compound	symmetry	case	method	remark	result
Ba4PtTi2O10	Cmce	Nb on Ti's site	r²SCAN with HSE06 band edges	-	trap level E$_{t}$ − E$_{v}$ (-/+) 2.48 eV; trap depth E$_{c}$ − E$_{t}$ (-/+) 1.23 eV
Y$_{3}$InGa$_{3}$	#12	-	r2SCAN	-	Drude plasma frequency 1.90 eV; root mean square (RMS) electron velocity on the Fermi surface 2.58 ×10⁵ m/s; ρ·λ 38.3 ×10⁻¹⁶ Ω m²; minimum plasma energy ħω_p 1.62 eV; largest principal plasma frequency 2.04 eV; product of bulk resistivity and mean free path (ρ$_{0λ}$) along the optimal axis 32.8 ×10⁻¹⁶ Ω m²
CaMgGe	#62	Ca self-interstitial ($\mathrm{Ca_{i}}$), in the growth that favours it most	r²SCAN with HSE06 band edges	further charges may be stable	formation energy with the Fermi level at midgap 3.28 eV
BiTiSbO$_{6}$	#149	at 300 K	r2SCAN	-	% of heat-carrying phonon scattering from 4ph processes 20; coherence contribution to lattice thermal conductivity in percent 25
Pd$_{6}$PtAg	#225	-	r2SCAN	-	universal elastic anisotropy index 0.77
Y$_{5}$Pt$_{2}$	#15	-	r2SCAN	-	platinum electric field gradient (V$_{zz}$) 29.0 ×10²¹ V/m²; quadrupole asymmetry parameter for platinum 0.91
Ga$_{7}$S$_{10}$	#155	interchange of one Ga atom and one S atom, charge: 0	r2SCAN	ends as another defect, in which an exchanged atom lies far from the site that it was given	close anti-site pair energy 3.16 eV
ZrMnP	#189	-	r²SCAN+SOC	-	orbital magnetic moment of manganese with spins along the b axis 0.019 μ_B; Mn orbital moment for magnetization along the c axis 0.022 μ_B
MgS	#160	-	r2SCAN	signs depend on the cell's orientation	nonlinear optical coefficient d$_{33}$ 0.03 pm/V
TiSiO$_{4}$	#216	Nb dopant on a Ti site ($\mathrm{Nb_{Ti}}$), in the growth that favours it most	r²SCAN with HSE06 band edges	further charges may be stable	formation energy with the Fermi level at midgap -0.04 eV
UY₂Rb₂Se₆	C2/m	-	r²SCAN+rVV10	-	E$_{VBM}$ − E$_{VBM}$(opposite spin) 0.99 eV; opposite-spin conduction band edge above the CBM 0.86 eV
Ca$_{6}$MnO$_{8}$	#225	-	r²SCAN+SOC	-	Mn orbital moment for magnetization along the c axis -0.014 μ_B; orbital moment per Mn atom (M ∥ a) -0.014 μ_B
ζ-Cu$_{10}$Sn$_{3}$	#176	-	r2SCAN	-	spectral width of the indefinite-permittivity range 0.00 eV
BiOBr(001) [P4/nmm] grown on SrS$_{2}$(001) [I4/mcm]	-	-	r²SCAN+rVV10 with HSE06 band edges	this method missed its lab check	electron barrier from SrS$_{2}$ into BiOBr -2.03 eV
TiO$_{2}$-II	#60	O self-interstitial ($\mathrm{O_{i}}$), in the growth that favours it most	r²SCAN with HSE06 band edges	-	defect formation energy at the valence band maximum (q = +2) 1.04 eV
Ba$_{2}$CeNpO$_{6}$	#225	-	r2SCAN	-	saturation magnetization 0.20 T
SrIrAl	#129	-	r2SCAN	-	unsigned quadrupole coupling constant (QCC) of Ir 47.8 MHz; max. NQR freq. (Ir) 23.9 MHz
M-type LuTaO$_{4}$	#15	W dopant on a Ta site ($\mathrm{W_{Ta}}$)	r²SCAN with HSE06 band edges	-	PL FWHM (300 K, hole capture, initial charge 0) 0.68 eV
Ga$_{2}$S$_{3}$	#166	p-type carriers	HSE06+SOC	-	S at carrier concentration 1e+18 cm⁻³ and T = 300 K 668 μV K⁻¹; S at carrier concentration 1e+19 cm⁻³ and T = 300 K 470 μV K⁻¹; S at carrier concentration 1e+20 cm⁻³ and T = 300 K 273 μV K⁻¹; S at carrier concentration 1e+21 cm⁻³ and T = 300 K 102 μV K⁻¹
Hf3SnO8	P2	O vacancy, site 2e at 0.23 0.92 0.33	r²SCAN with HSE06 band edges	further charges may be stable	E$_{ZPL}$ (hole capture, initial charge 0) 2.79 eV
IrCu6Zn10	P-31m	-	r2SCAN	-	iridium electric field gradient (V$_{zz}$) 9.12 ×10²¹ V/m²; quadrupole asymmetry parameter for iridium 0.00; unsigned quadrupole coupling constant (QCC) of Ir 180 MHz; max. NQR freq. (Ir) 90.0 MHz
SnN$_{2}$S$_{2}$	#12	-	r²SCAN+rVV10	-	vibrational Helmholtz energy A$_{vib}$ at 298 K 0.0 meV per atom
GaCrV3Se8	R3m	-	r²SCAN+SOC	-	Cr orbital moment for magnetization along the c axis -0.004 μ_B; orbital moment per Cr atom (M ∥ a) -0.004 μ_B
SrHf$_{4}$(PO$_{4}$)$_{6}$	#148	at 300 K	r2SCAN	-	cutoff frequency for 90% of the phonon heat transport in 100 nm grains 196 cm^-1
Hg$_{5}$Te$_{4}$S	#160	CB electrons	r²SCAN+SOC	The undoped crystal's own electrons and holes change the coefficient by 10 μV/K or more up to 10¹⁹ per cm³ at 300 K, up to 10²⁰ at 600 K and up to 10²⁰ at 900 K, and the second set's often at heavier doping and lower temperature too. Those values hang on the gap, and on giving electrons and holes the same relaxation time. r2SCAN usually makes a gap too narrow	peak thermoelectric power factor per relaxation time at 900 K for a thermopower magnitude of 100 μV/K or more 6.4 ×10¹⁰ W/(m K² s)
AuGaS$_{2}$	#43	-	r2SCAN	-	gold electric field gradient (V$_{zz}$) -44.3 ×10²¹ V/m²; quadrupole asymmetry parameter for gold 0.14; unsigned quadrupole coupling constant (QCC) of Au 586 MHz; max. NQR freq. (Au) 294 MHz
Ni$_{9}$CuAl$_{2}$	#123	-	r²SCAN+SOC	-	magnetocrystalline anisotropy constant -0.16 MJ/m³; magnetocrystalline anisotropy energy -0.015 meV per magnetic atom
MgIrIn$_{4}$	#51	-	r2SCAN	-	iridium electric field gradient (V$_{zz}$) -3.66 ×10²¹ V/m²; quadrupole asymmetry parameter for iridium 0.66
Ca$_{4}$PtAg$_{3}$	#123	-	r2SCAN	-	platinum electric field gradient (V$_{zz}$) -4.90 ×10²¹ V/m²; quadrupole asymmetry parameter for platinum 0.00
Ge2TeSe	R-3m	electrons	HSE06+SOC	-	S at carrier concentration 1e+18 cm⁻³ and T = 900 K -4 μV K⁻¹; S at carrier concentration 1e+19 cm⁻³ and T = 900 K -429 μV K⁻¹; S at carrier concentration 1e+20 cm⁻³ and T = 900 K -355 μV K⁻¹; S at carrier concentration 1e+21 cm⁻³ and T = 900 K -195 μV K⁻¹
TiMnAs$_{2}$	#164	-	r²SCAN+SOC	-	Mn orbital moment for magnetization along the c axis 0.013 μ_B; orbital moment per Mn atom (M ∥ a) 0.020 μ_B
Hg2NiTeO6	R-3	-	r²SCAN+U	-	mercury electric field gradient (V$_{zz}$) 33.9 ×10²¹ V/m²; quadrupole asymmetry parameter for mercury 0.00; unsigned quadrupole coupling constant (QCC) of Hg 318 MHz; max. NQR freq. (Hg) 159 MHz